According to PBEsol, the band of the Ti-Cl stretch of Cl bonded to Mo and Ti (one mode per cell) at the reacting site after the step TiCl3* → TiCl2* + Cl* (earlier: TiCl4 dissociates at its bond to Cl) on bare Mo(110) (1.1 nm² cell) (remark: the product may have lower forms) has a mean length of the stretching bonds of 2.306 Å.

According to rev-vdW-DF2, the band of the antisymmetric C-H stretch of CH3 bonded to N (the 2nd highest in wavenumber of 3 such; 3 modes per cell) at the reacting site after the step Hf-O-H* + SiH(NMe2)3 → Hf-O-SiH(NMe2)2* + HNMe2 (earlier: HfCl4 binds at O-H and loses Cl as HCl, then H2O replaces the grafted group's Cl with OH, releasing HCl (three times)) on α-cristobalite SiO2(101) with 4.9 single silanols per nm² (1.6 nm² cell) (remark: the product may have lower forms) has a mean length of the stretching bonds of 1.104 Å.

At the rev-vdW-DF2 level, the band of the symmetric Si-Cl stretch of Cl bonded to Si (mixed with the Si-Si stretch of Si bonded to three Cl and Si; the highest in wavenumber of 3 such; one mode per cell) at the reacting site before the step O-H* + O-Si(SiCl3)Cl2* → (O)2Si(SiCl3)Cl* + HCl (earlier: Si2Cl6 binds at O-H and loses Cl as HCl; SiCl3 = trichlorosilyl) on amorphous InGaZnO4 surface model (OH coverage = 6.9 nm⁻²) (cell area 1.2 nm²) (remark: one small patch, and a learned potential made the glass) shows a mean length of the stretching bonds of 2.067 Å.

At the rev-vdW-DF2 level, the band of the Si-N stretch of NH2 bonded to Si (2 modes per cell) at the reacting site after the step N-H* + Si(nPr)Cl3 → N-Si(nPr)Cl2* + HCl on β-Si3N4(0001) with 6.0 NH2/nm² and 6.0 NH/nm² (cell area 1.5 nm²) (remark: the product may have lower forms) shows a mean length of the stretching bonds of 1.734 Å.

At the rev-vdW-DF2 level, the band of the O-H stretch of weakly hydrogen-bonded OH bonded to three La (one mode per cell) at the reacting site after the step O-H* + SiMe3(NMe2) → O-SiMe3* + HNMe2 on hydroxylated h-La2O3(0001) (10.0 OH nm⁻²) (cell area 1.2 nm²) (remark: one of several forms of this termination; the product may have lower forms) shows a mean length of the stretching bonds of 0.973 Å.

At the r2SCAN+rVV10 level, the band of the antisymmetric Si-H stretch of SiH3 bonded to Si (2 modes per cell) at the reacting site after the step SiH3Cl(g) → SiH3* + Cl* (at the two atoms of one dimer (bare Si and bare Si)) on otherwise H-covered Si(001)-2×1 (2.4 nm² cell) (remark: the product may have lower forms) shows a mean length of the stretching bonds of 1.485 Å and a Cartesian force constant between the bond's two atoms (along the bond) of 16.7 eV/Å².

At the PBEsol level, the band of the antisymmetric N-C stretch of CH3 bonded to N (mixed with the rock of CH3 bonded to N; the lower in wavenumber of 2 such; one mode per cell) at the reacting site after the step Hf(NMe2)4 → Hf(NMe2)3* + NMe2* on bare (0001)-oriented Ru (cell area 1.0 nm²) (remark: the product may have lower forms) shows a mean length of the stretching bonds of 1.457 Å.

According to PBEsol, the band of the O-H stretch of weakly hydrogen-bonded OH bonded to two Hf (the lower in wavenumber of 2 such; one mode per cell) at the reacting site after the step O-H* + HfCl4 → O-HfCl3* + HCl on amorphous HfO2 surface model (OH coverage = 6.7 nm⁻²) (cell area 1.2 nm²) (remark: one small patch, and a learned potential made the glass; the product may have lower forms) has a mean length of the stretching bonds of 0.984 Å.

At the PBEsol level, the band of the Zr-O stretch of O bonded to Hf and Zr (mixed with the antisymmetric Zr-O stretch of O bonded to Hf and three Zr; one mode per cell) at the reacting site after the step O-HfCl3* + H2O → O-HfCl2(OH)* + HCl (earlier: HfCl4 binds at O-H and loses Cl as HCl) on hydroxylated m-ZrO2(-111) surface at a bridging OH coverage of 4.5 nm⁻² (cell area 1.3 nm²) (remark: the product may have lower forms) shows a mean length of the stretching bonds of 1.987 Å.

According to rev-vdW-DF2, the band of the free S-H stretch of hydrogen-bonded SH2 bonded to Zn (one mode per cell) at the reacting site before the step S-H* + HfCl4 → S-HfCl3* + HCl on mixed adlayer of H2S, SH and H on sphalerite-structure ZnS(110), formed by adsorbing one molecule per top-layer Zn and dissociating a third of the molecules (cell area 1.2 nm²) has a mean length of the stretching bonds of 1.361 Å.